Task: estimate the one-shot HSE06 on r²SCAN+rVV10 orbitals and geometries result for a vacuum-separated Hf0.5Zr0.5O2 (100) slab containing 5 cation planes and constructed from the antipolar orthorhombic structure (space group Pbca) (indices defined for lattice constants 10.0, 5.2, 5.1 Å, hafnium and zirconium occupying alternate planes, nothing adsorbed) (remark: this method missed its lab check; the k-mesh can miss a band edge).
Answer: ionization energy from the bulk VBM at the surface with the higher vacuum level 8.86 eV and bulk-referenced ionization potential on the side with the lower vacuum level 8.58 eV

Q: What does r²SCAN+rVV10 give for a vacuum-separated ZrO2 (100) slab containing 8 cation planes and constructed from the antipolar orthorhombic structure (space group Pbca) (indices defined for lattice constants 10.1, 5.3, 5.1 Å, nothing adsorbed) (remark: not checked against measurements; the k-mesh can miss a band edge)?
A: The ionisation energy (mean of both faces) is 7.39 eV, the mean of the top- and bottom-surface EAs is 3.33 eV and the calculated band gap (counting any surface states) is 4.06 eV.

Task: estimate the one-shot HSE06 on r²SCAN+rVV10 orbitals and geometries result for a freestanding (001)-oriented HfO2 thin film 6 cation layers thick, cut from the ferroelectric orthorhombic Pca2_1 phase (polarization along c, 1 F⁻ adsorbed on the positive surface and 1 H⁺ on the negative surface per 26 Å² cell) (remark: this method missed its lab check; sensitive to the arrangement of H; the k-mesh can miss a band edge).
Answer: depth of the bulk valence band maximum below the vacuum level of the positive polar face 7.53 eV and bulk-referenced ionization potential of the negatively polarized surface 7.61 eV